K2Tl3InBr6 (C2) was studied in HSE06 hybrid DFT (remark: doubtful: it includes the strain energy of another functional's geometry), where its energy relative to the composition-weighted average of KTl2Br3 and KIn2Br3 in their Immm forms equals 0.015 meV/atom.